Computed values

When Mg4Ag3Ga (space group P4/mmm) is calculated with SOGGA11 (remark: doubtful), the density of states within about 0.4 eV of the Fermi energy is 0.301 states/eV per atom.

When Ru_Hf in orthorhombic HfSiW (space group Pnma) (1 in 8) is calculated with r2SCAN+SOC, the density of states within about 0.4 eV of the Fermi energy is 0.395 states/eV per atom.

When orthorhombic BaCa2Cu2N2Sr (space group Amm2) is calculated with r²SCAN, the Voigt–Reuss–Hill shear modulus is 26.91 GPa, the E_Hill is 67.43 GPa, the mixing energy relative to SrCaCuN and BaCaCuN in the Cmcm structure is 3.060 meV/atom, the Hill-averaged Poisson ratio is 0.253, the longitudinal acoustic velocity (polycrystalline average) is 4.375 km s⁻¹ and the aggregate shear-wave velocity VS is 2.516 km s⁻¹.

We ran r²SCAN on rhombohedral I12RuY7 (space group R-3) and found that its unit-cell edge length a is 15.60 Å and its unit cell dimension c is 10.91 Å.

When Fe3Si (space group Fm-3m) is calculated with PBEsol, the unit-cell edge length a is 5.528 Å, the volumetric mass density is 7.690 g cm⁻³, the average nearest-neighbor distance is 2.394 Å and the Fe–neighbour distance averaged over the 8 closest atoms is 2.394 Å. Experimentally, it has a = 5.662 Å (D03, XRD) and a density of 7.191 g/cm³ (single crystal, 293 K).

When triclinic HfSe4Te2VZr (space group P1) is calculated with HSE06+D3(BJ), the density of states within about 0.4 eV of the Fermi energy is 0.264 states/eV per atom, the spin polarization near EF is 35.29 % and the maximum local spin moment is 1.813 μB.

When the orthorhombic ordered K0.2Na0.8I(100) surface (space group Immm) (9.2 Å film) is calculated with WC, the ionization energy is 5.60 eV.

When the monoclinic BiO4Sc(001) surface (space group P2/c) (10.6 Å film) is calculated with HISS, the computed band gap is 2.90 eV.

We ran PBEsol on hexagonal Ag6AuPd (space group P-6m2) and found that its density of states within about 0.4 eV of the Fermi energy is 0.281 states/eV per atom.

We ran r²SCAN on rhombohedral O4V2Zn (space group R3m) and found that its maximum local spin moment is 1.643 μB. Measurements on O4V2Zn (spinel) find an ordered moment of 0.6 μB (for V, approximate, below Néel temperature).

We ran HSE06 on the L12 AlPt3(311) surface (4.7 Å film) and found that its density of states within about 0.2 eV of the Fermi energy is 0.337 states/eV per atom.

We ran HISS+SOC on the tetragonal F5Fr2OV(100) surface (space group I4mm) (9.5 Å film) and found that its computed direct band gap is 5.398 eV.

We ran r²SCAN on the tetragonal CoPt3(100) surface (space group I4/mmm) (3.8 Å film) and found that its average nearest-neighbor distance is 2.549 Å, its film thickness (nucleus to nucleus) is 1.855 Å and its closest atom–atom distance is 2.533 Å.

We ran r²SCAN on Ru_Ge in hexagonal Ge3Sc5 (space group P6_3/mcm) (1 in 12) and found that its density of states within about 0.4 eV of the Fermi energy is 0.584 states/eV per atom.

When tetragonal Bi3La7N2 (space group I4/mmm) is calculated with PBEsol, the density of states within about 0.4 eV of the Fermi energy is 0.778 states/eV per atom.

When neutral V_Cs in orthorhombic Cl5CsPb2 (space group Immm) (32-atom cell) is calculated with r²SCAN, the average nearest-neighbor outward relaxation at the defect site is 0.103 Å and the largest displacement magnitude among host-lattice atoms is 0.127 Å.